first transition state for wet F⁻ etching of the Si-N bond in SiF3-N(SiH3)2, a cluster model of Si3N4, in water, 1 further explicit water, etchant at 1 mol/L, associative path; at this point: Si-F forms / B3LYP-D4/C-PCM / Si–N_LG distance (LG: leaving group) 1.695 Å / imag. freq. (abs. value) 54 1/cm / internuclear distance of the nascent Si–F bond 2.893 Å / ∠(incoming group···central atom–leaving group) 178 °
fourth transition state in the aqueous cleavage of the Si-N bond of Si(OH)3-NHSiH3 (a cluster model of silicon nitride) by F⁻, 6 further explicit waters, etchant at 1 mol/L, associative path; at this point: Si-N breaks / B3LYP-D4/C-PCM / Si–N_LG distance (LG: leaving group) 2.344 Å / imag. freq. (abs. value) 180 1/cm
sixth transition state in the aqueous cleavage of the Si-N bond of Si(NH2)3-NH2 (a cluster model of silicon nitride) by H3PO4, 4 further explicit waters, etchant at 1 mol/L, associative path; at this point: Si-N breaks / B3LYP-D4/C-PCM / Si–N_LG distance (LG: leaving group) 3.137 Å / imag. freq. (abs. value) 98 1/cm
the first transition state in the aqueous cleavage of the Si-N bond of SiF3-N(CH3)2 (a cluster model of SiCN) by OH⁻, 3 further explicit waters, etchant at 1 mol/L, associative path; at this point: Si-O forms and H transfer / B3LYP-D4/C-PCM / Si–N_LG distance (LG: leaving group) 1.670 Å / imag. freq. (abs. value) 81 1/cm / internuclear distance of the nascent Si–O bond 2.582 Å / ∠(incoming group···central atom–leaving group) 84 °
silicon nitride cluster model SiF3-NHSi(OH)3 in the second intermediate state of its H3PO4-facilitated Si–N hydrolysis in water, 3 further explicit waters, etchant at 1 mol/L, associative path; at this point: adduct / B3LYP-D4/C-PCM / Si–N_LG distance (LG: leaving group) 1.926 Å / Si-O bond length (entering group) 1.658 Å / bond angle between the newly attached and departing groups 90 °
the fourth transition state in the aqueous cleavage of the Si-N bond of Si(NH2)2F-N(SiH3)2 (a cluster model of silicon nitride) by HO2⁻ (keeping its O-O bond), 3 further explicit waters, etchant at 1 mol/L, associative path; at this point: H transfer / B3LYP-D4/C-PCM / Si–N_LG distance (LG: leaving group) 1.835 Å / imag. freq. (abs. value) 869 1/cm
the fourth intermediate in the aqueous cleavage of the Si-N bond of SiF3-N(SiH3)2 (a cluster model of silicon nitride) by H2O2 (keeping its O-O bond), 3 further explicit waters, etchant at 1 mol/L, associative path; at this point: adduct / B3LYP-D4/C-PCM / Si–N_LG distance (LG: leaving group) 1.977 Å
second transition state in the aqueous cleavage of the Si-N bond of Si(OSiH3)3-NHSiH3 (a cluster model of silicon oxynitride) by HF2⁻ with NH4⁺, 3 further explicit waters, etchant at 1 mol/L, its parts already together, associative path; at this point: H transfer / B3LYP-D4/C-PCM / Si–N_LG distance (LG: leaving group) 1.803 Å / imag. freq. (abs. value) 964 1/cm
the second intermediate in the aqueous cleavage of the Si-N bond of Si(NHSiH3)(NH2)2-NH2 (a cluster model of silicon nitride) by two HF, 3 further explicit waters, etchant at 1 mol/L, its parts already together, associative path; at this point: adduct / B3LYP-D4/C-PCM / Si–N_LG distance (LG: leaving group) 1.761 Å / Si-F bond length (entering group) 1.725 Å / bond angle between the newly attached and departing groups 91 °
first intermediate in the aqueous cleavage of the Si-N bond of Si(NH2)2-NH in the ring Si(NH2)2NH(SiH2NH)3 (a cluster model of silicon nitride) by water (helped by H3PO4), 3 further explicit waters, etchant at 1 mol/L, associative path; at this point: adduct / B3LYP-D4/C-PCM / Si–N_LG distance (LG: leaving group) 1.796 Å / Si-O bond length (entering group) 1.811 Å / bond angle between the newly attached and departing groups 94 °
fourth intermediate in the aqueous cleavage of the Si-N bond of SiF3-N(SiH3)2 (a cluster model of silicon nitride) by H3PO4, 2 further explicit waters, etchant at 1 mol/L, associative path; at this point: adduct / B3LYP-D4/C-PCM / Si–N_LG distance (LG: leaving group) 1.996 Å
the first intermediate in the aqueous cleavage of the Si-N bond of SiF3-NHBH2 (a cluster model of SiBN) by HF with H3O⁺, 3 further explicit waters, etchant at 1 mol/L, its parts already together, associative path; at this point: adduct / B3LYP-D4/C-PCM / Si–N_LG distance (LG: leaving group) 1.739 Å
intermediate in the aqueous cleavage of the Si-N bond of Si(OH)3-NHSiH3 (a cluster model of silicon nitride) by acid hydrolysis with H3O⁺, 6 further explicit waters, etchant at 1 mol/L, associative path; at this point: adduct / B3LYP-D4/C-PCM / Si–N_LG distance (LG: leaving group) 1.980 Å
Si(OH)3-NHSi(OH)3 cluster (model of silicon nitride) at the second transition state of aqueous Si-N cleavage by HF with H3PO4, 3 further explicit waters, etchant at 1 mol/L, its parts already together, associative path; at this point: Si-N breaks / B3LYP-D4/C-PCM / Si–N_LG distance (LG: leaving group) 2.410 Å / imag. freq. (abs. value) 149 1/cm
reactant complex of the gas-phase addition MoO2Cl2 + SiH3N(CH3)2 → MoO(N(CH3)2)(SiH3O)Cl2, singlet / ωB97X-D3(BJ) / scissile Si–N bond distance 1.81 Å / Si-N MBO (bond broken on reaction) 0.81 / Mo–N separation for the bond created by the reaction 2.31 Å / MBO(Mo–N) for the bond formed during the reaction 0.42 / Si–O separation for the bond created by the reaction 3.44 Å / MBO(Si–O) for the bond formed during the reaction 0.00
the second intermediate in the aqueous cleavage of the Si-N bond of Si(OSiH3)(NH2)2-NHSiH3 (a cluster model of silicon oxynitride) by HF with H3PO4, 3 further explicit waters, etchant at 1 mol/L, its parts already together, associative path; at this point: adduct / B3LYP-D4/C-PCM / Si–N_LG distance (LG: leaving group) 1.710 Å / Si-F bond length (entering group) 1.712 Å / bond angle between the newly attached and departing groups 92 °
first TS of Si-N bond scission by the H2PO4⁻ ion in aqueous solution (Si(NH2)2(OH)-N(SiH3)2 cluster model of silicon nitride), 3 further explicit waters, etchant at 1 mol/L, associative path; at this point: Si-O forms / B3LYP-D4/C-PCM / Si–N_LG distance (LG: leaving group) 1.723 Å / imag. freq. (abs. value) 48 1/cm / internuclear distance of the nascent Si–O bond 2.407 Å / ∠(incoming group···central atom–leaving group) 84 °
fourth transition state in the aqueous cleavage of the Si-N bond of Si(NHSiH3)2(NH2)-NHSiH3 (a cluster model of silicon nitride) by HF2⁻ with NH4⁺, 3 further explicit waters, etchant at 1 mol/L, its parts already together, associative path; at this point: Si-N breaks / B3LYP-D4/C-PCM / Si–N_LG distance (LG: leaving group) 2.594 Å / imag. freq. (abs. value) 98 1/cm
the gas-phase protolysis SiH(CH3)(NH2)2 + NH3 → SiH(NH2)3 + CH4 / ωB97X-D3(BJ) / length of the newly formed Si–N bond in the first product 1.72 Å / Si–N Mayer bond order in the first product (new bond) 1.16 / q_Hirshfeld(Si) in product 1 0.42 e / r_H–C (new bond in product 2) 1.10 Å / Mayer bond order of the second product's new hydrogen–carbon bond 1.00
the fourth transition state in the aqueous cleavage of the Si-N bond of Si(NH2)2-NH in the ring Si(NH2)2NH(SiH2NH)3 (a cluster model of silicon nitride) by water, 3 further explicit waters, in pure water, associative path; at this point: Si-N breaks / B3LYP-D4/C-PCM / Si–N_LG distance (LG: leaving group) 2.479 Å / imag. freq. (abs. value) 140 1/cm
the first intermediate in the aqueous cleavage of the Si-N bond of Si(NH2)(OH)2-NHSiH3 (a cluster model of silicon nitride) by OH⁻ with N(CH3)4⁺, 3 further explicit waters, etchant at 1 mol/L, its parts already together, associative path; at this point: adduct / B3LYP-D4/C-PCM / Si–N_LG distance (LG: leaving group) 1.750 Å
first intermediate in the aqueous hydrolysis of the Si-N bond of SiF3-N(SiH3)2 (a cluster model of silicon nitride), 4 further explicit waters, in pure water, associative path; at this point: adduct / B3LYP-D4/C-PCM / Si–N_LG distance (LG: leaving group) 1.735 Å / Si-O bond length (entering group) 1.730 Å / bond angle between the newly attached and departing groups 123 °
first reaction intermediate of Si-N bond breaking in the cluster Si(NHSiH3)(NH2)2-NH2 (modelling silicon nitride) by aqueous H3PO4 and H3O⁺, 3 further explicit waters, etchant at 1 mol/L, its parts already together, associative path; at this point: adduct / B3LYP-D4/C-PCM / Si–N_LG distance (LG: leaving group) 1.732 Å / Si-O bond length (entering group) 1.688 Å / bond angle between the newly attached and departing groups 118 °
transition state 2 for Si-N bond breaking by H2O in the silicon nitride model cluster SiF3-NHSi(OH)3 in water, 3 further explicit waters, in pure water, associative path; at this point: H transfer / B3LYP-D4/C-PCM / Si–N_LG distance (LG: leaving group) 1.728 Å / imag. freq. (abs. value) 368 1/cm